First-principles data

(10-10) Zr4SnB2N2 surface (space group P6_3mc) by r²SCAN -> surface energy σ 2.11 J m-2
Sc2Hf3ZrC4N2 (space group Pmma) by r²SCAN -> bulk modulus 231 GPa
FeGa5 (space group I4/mcm) by r²SCAN -> net spin moment 0.27 μB per atom
TiGe2O6 (space group C2/c) by r²SCAN -> ε_elec from r2SCAN 3.71
CaMg2AsP (space group P2/c) by a search for surface states (r²SCAN) -> calculated total extent of surface states into the band gap 0.00 eV, calculated band gap narrowing due to occupied surface states 0.00 eV, calculated in-gap extent of unoccupied surface states below the bulk CBM 0.00 eV
(001) Sr2NdSbO6 surface (space group P2_1/c) by G0W0@r²SCAN, with the vacuum from r²SCAN (remark: 4f levels left out) -> E_vac − E_CBM (G_0W_0) 0.24 eV, ionisation energy of the most stable surface (G₀W₀) 6.45 eV
LaBiAl2O6 (space group R3), (2-1-13) surface by r²SCAN -> surface energy σ 1.29 J m-2
CaLaGe3 (space group Fmmm), (021) surface by r²SCAN -> work function φ 3.53 eV
CsNbTe3 (space group P6_3/mmc) by r²SCAN+rVV10 -> cell volume per atom 35.5 Å3/atom
NaAlSiSe4 (space group I-4) by r²SCAN -> electron density-of-states effective mass 0.80 m_e, hole DOS mass 3.98 m_e, minimum CB to CB+1 separation ΔE_min around the CBM 0.83 eV, electron effective mass in the lightest direction 0.54 m_e, effective electron mass m_n* in the direction of largest mass 0.99 m_e, energy of the lowest opposite-spin conduction state above the conduction band minimum 0.00 eV
Ruddlesden–Popper Sr2FeO3F by r²SCAN+U -> elongation of the equilibrium morphology 1, equilibrium crystal shape (ECS) flatness 1.49, weighted surface energy of the Wulff shape 0.75 J m-2, formation energy of a 5 nm nanoparticle -2.821 eV atom⁻¹
Er2RhB6 (space group Pbam) by r²SCAN -> crystallographic density D_x 8.85 g/cm3, decomposition energy (negative if stable) -21 meV per atom, DOS at the Fermi level 0.33 per eV per atom
Y2Si3O3N4 (space group P2_1) by r²SCAN+U ΔSCF, scaled to measurement -> est. first 4f-to-5d transition energy of Ce(III) in absorption 3.01 eV
Sr3BrCl5 (space group C2/m), (11-2) surface by r²SCAN+rVV10 (remark: perhaps lowered by a distortion) -> surface energy σ 0.37 J m-2
Fe2ZrGa (space group Fm-3m) by r²SCAN -> formation energy -0.09 eV atom⁻¹
Zn3Al4O9 (space group R3m) by HSE06 -> calculated band gap E_g 4.00 eV